First-principles data

compound & symmetry & system & functional & theoretical E$_g$ [eV] \\
\hline
SnSi$_2$ & P3m1 & (11-20)-oriented surface, H-terminated 6.2 Å slab & DFT (PBE) & 1.5 \\